Calculated properties

TiSi2O6 (space group C222), at a pressure of 12 GPa by rigid-ion Morse (force field) -> V/N 14.2 Å^3/atom
ordered Ge0.75Sn0.25 (space group P-6m2) by GFN1-xTB (tight binding) (remark: without LO-TO splitting) -> highest phonon wavenumber at q = 0 (without LO–TO splitting) 240 cm^-1